First-principles data

Pt(111) with adsorbed CH2C(O)CHC(O)O by optB88-vdW//rev-vdW-DF2 (remark: the same calculation in rev-vdW-DF2 missed its lab check) => formation energy relative to CH4(g), H2O(g) and H2(g) 5.51 eV
silicon monovacancy near the interface of HfSiO4 with the (001) face of silicon, 1.8 Å into the Si from interface 1, upper (001) face of Si against HfSiO4, site bonded to 4 Si, EF at the Si VBM, vs. Si by HISS (remark: one site in one model; the defect moves or rebonds away from this site; not checked against measurements) => formation energy for a defect charge of +1 2.25 eV